Computed values

## Sr₂HfTiO₆ [Fm3̄m], +2.4% (111) biaxial strain
DFT (PBE) results
orientationally averaged effective hole mass (harmonic average): 1.290 m_0
⟨σ∥⟩ (tension positive): 7.164 GPa

## Rb₂NaAgTi₂O₆ [C2]
DFT (r2SCAN) results
remark: doubtful
orientationally averaged effective hole mass (harmonic average): 5.183 m_0

## AlB₃N₄ [Imm2]
GLLB-SC results
remark: doubtful
orientationally averaged effective hole mass (harmonic average): 1.244 m_0

## 2H-MoTe₂, +2.4% axial strain in the [11̄00] direction
rVV10 results
orientationally averaged effective hole mass (harmonic average): 1.298 m_0
energy difference ΔE with respect to the unstrained lattice: 4.646 meV atom⁻¹
σ (uniaxial, tension positive): 2.300 GPa

## ScInGaN₃ [P3m1], -0.8% (101̄0) biaxial strain
WC results
remark: doubtful
orientationally averaged effective hole mass (harmonic average): 0.655 m_0

## Ga₃AlN₄ [Pm]
PBEsol+D3 results
orientationally averaged effective hole mass (harmonic average): 0.492 m_0

## MgGeSi₂O₆ [R3]
mBJ results
orientationally averaged effective hole mass (harmonic average): 2.277 m_0

## orthorhombic ZnSiN₂ [Pna2₁]
PBEsol+D3 results
orientationally averaged effective hole mass (harmonic average): 1.191 m_0

## Sn₂GeSe₆, 2D sheet, in-plane εxx = εyy = +6%
TPSS results
orientationally averaged effective hole mass (harmonic average): 2.021 m_0
energy difference ΔE with respect to the unstrained lattice: 63.50 meV atom⁻¹
mean in-plane 2D stress (positive = tensile): 3.551 N/m

## Cd₂Sn₂GeO₈ [C2/m]
DFT (r2SCAN) results
remark: doubtful
orientationally averaged effective hole mass (harmonic average): 1.834 m_0

## InAl₃As₄ [P4̄3m], +2.25% strain along the [001] axis, no transverse cell relaxation
RPBE results
orientationally averaged effective hole mass (harmonic average): 0.176 m_0

## Sn₂S₃Se [Ima2]
DFT (PBEsol) results
remark: doubtful
orientationally averaged effective hole mass (harmonic average): 0.844 m_0

## rhombohedral perovskite BiAlO₃, [0001], [11̄00] shear strain component = +5.4%
DFT (PBE) results
remark: doubtful
orientationally averaged effective hole mass (harmonic average): 1.566 m_0

## Al3P2As [Pmm2], +2.4% shear strain between [001] and [100]
DFT-LDA results
orientationally averaged effective hole mass (harmonic average): 0.301 m_0

## BiSc₃Se₃Te₃, 2D sheet
DFT (r2SCAN) results
orientationally averaged effective hole mass (harmonic average): 0.414 m_0

## LaSbIn₂O₆ [P3̄m1]
DFT (PBEsol) results
orientationally averaged effective hole mass (harmonic average): 1.614 m_0

## WMoS₃Te [P3m1], [11̄00], [0001] shear strain component = +1.5%
PBE+D3(BJ) results
orientationally averaged effective hole mass (harmonic average): 0.848 m_0
energy difference ΔE with respect to the unstrained lattice: 0.298 meV atom⁻¹
shear stress component: 0.351 GPa

## PtZrTiS6, sheet, +0.75% biaxial strain in its plane
DFT (r2SCAN) results
orientationally averaged effective hole mass (harmonic average): 0.474 m_0
energy difference ΔE with respect to the unstrained lattice: 0.874 meV atom⁻¹
mean in-plane 2D stress (positive = tensile): 0.628 N/m

## TiO2 [P3121], +1% uniaxial strain along [0001]
WC results
remark: doubtful
orientationally averaged effective hole mass (harmonic average): 1.637 m_0
experiment: unstrained TiO2 (anatase, I41/amd): hole mass 0.8 m_e (298 K)

## SnSeO₄ [Pnma]
DFT (PBE) results
orientationally averaged effective hole mass (harmonic average): 1.255 m_0

## MgBiSbSe4 [C2/m], -1% uniaxial strain along [100]
DFT (PBEsol) results
remark: doubtful: the differences between the cells may be largely numerical noise or rounding
orientationally averaged effective hole mass (harmonic average): 1.087 m_0

## Rb₄Ca₃CdCl₁₂ [Im3̄m], +1.5% axial strain in the [001] direction
DFT-LDA results
remark: doubtful
orientationally averaged effective hole mass (harmonic average): 1.515 m_0

## WMoS₄ [Cm], -1.2% (100) biaxial strain
r²SCAN+D3(BJ) results
orientationally averaged effective hole mass (harmonic average): 0.738 m_0
energy difference ΔE with respect to the unstrained lattice: 5.148 meV atom⁻¹
⟨σ∥⟩ (tension positive): -3.766 GPa

## ScAl₃N₄ [Cm]
DFT (r2SCAN) results
remark: doubtful
orientationally averaged effective hole mass (harmonic average): 2.021 m_0